Simulation summary

Ho2 O2 Se1 [P-3m1] / r²SCAN / average Ho vibrational frequency ωav: 137 cm⁻¹ / average O vibrational frequency ωav: 417 cm⁻¹ / average Se vibrational frequency ωav: 156 cm⁻¹
Al2 Hf6 N1 [Fm-3m] / r²SCAN / rms atomic displacement of hafnium per Cartesian direction at 298 K: 0.077 Å / rms atomic displacement of aluminum per Cartesian direction at 298 K: 0.080 Å / rms atomic displacement of nitrogen per Cartesian direction at 298 K: 0.077 Å
Br3 Sc1 [R-3], temperature: 600 K / r2SCAN+rVV10 / cubic-to-harmonic force ratio in percent at classical thermal displacements: 28 / percent of heat-carrying phonon scattering due to four-phonon processes: 24 / Wigner coherence term as a percentage of total κL: 19
ye'elimite (Ca4Al6O12(SO4)) [I-43m] / r²SCAN / average high-frequency dielectric constant ε∞: 2.56
6H-perovskite Ba3NiRu2O9, temperature: 300 K / r2SCAN+U / lattice thermal conductivity (kL): 3.8 W/mK / κ_lat without phonon-isotope scattering: 3.8 W/mK / lattice contribution to the thermal conductivity with 100 nm grains: 2.8 W/mK / thermal diffusivity of the lattice: 1.5 mm²/s / heat capacity at constant volume (Cv): 2.49 MJ/(m³ K) / specific-heat-weighted anharmonic phonon linewidth in percent of frequency: 1.8
Th(NO3)2(OH)2·2H2O [C2/c] / r2SCAN+rVV10 / rms atomic displacement of thorium per Cartesian direction at 0 K: 0.031 Å / rms atomic displacement of nitrogen per Cartesian direction at 0 K: 0.057 Å / rms atomic displacement of hydrogen per Cartesian direction at 0 K: 0.144 Å / rms atomic displacement of oxygen per Cartesian direction at 0 K: 0.070 Å
O5 Pb3 Ti1 [P2_1], conduction-band electrons / HSE06 with spin–orbit coupling / peak thermoelectric power factor per relaxation time at 300 K: 12 ×10¹⁰ W/(m K² s) / peak thermoelectric power factor per relaxation time at 600 K: 24 ×10¹⁰ W/(m K² s) / peak thermoelectric power factor per relaxation time at 900 K: 30 ×10¹⁰ W/(m K² s)
Fe1 Mg4 O5 [P-1] / HSE06 / electronic contribution to the dielectric constant: 3.29 / n: 1.81 / n_max − n_min: 0.014 / below-bandgap Fresnel reflectance: 0.084 / electronic polarizability: 9.81 Å³ per formula unit
Cd1 Ge2 P4 Zn1 [I-4], temperature: 300 K / r²SCAN / cubic-to-harmonic force ratio in percent at classical thermal displacements: 16 / percent of heat-carrying phonon scattering due to four-phonon processes: 9 / Wigner coherence term as a percentage of total κL: 0.00
CoPtIrO6 [P-31c], at 600 K / r2SCAN+U / frequency at 50% cumulative lattice thermal conductivity: 82 cm⁻¹ / frequency at 90% cumulative lattice thermal conductivity: 188 cm⁻¹
CoMnWO6 [P-31c], at 600 K / r2SCAN+U / lattice thermal conductivity (kL): 3.6 W/mK / κ_lat without phonon-isotope scattering: 3.6 W/mK / lattice contribution to the thermal conductivity with 100 nm grains: 2.7 W/mK / thermal diffusivity of the lattice: 1.0 mm²/s / heat capacity at constant volume (Cv): 3.59 MJ/(m³ K) / specific-heat-weighted anharmonic phonon linewidth in percent of frequency: 4.1
In1 O6 Y3 [Cmc2_1] / r²SCAN / rms atomic displacement of yttrium per Cartesian direction at 298 K: 0.067 Å / rms atomic displacement of indium per Cartesian direction at 298 K: 0.081 Å / rms atomic displacement of oxygen per Cartesian direction at 298 K: 0.081 Å